DFT results

CdS (P3m1, trigonal) (+1.5% equibiaxial strain in (0001)) was studied in DFT-PBEsol, where its hole effective mass (harmonic mean over directions) equals 0.292 m_e, its strain energy equals 3.049 meV atom⁻¹ and its average in-plane normal stress (+ tensile, − compressive) equals 1.468 GPa. Experiment gives unstrained CdS (P63mc) a hole mass of 0.8 m_e (300 K).

monoclinic O₂Zr (P2₁/c, monoclinic) (+1.6% equibiaxial strain in (010)) was studied in DFT-PBEsol (remark: doubtful), where its hole effective mass (harmonic mean over directions) equals 2.607 m_e.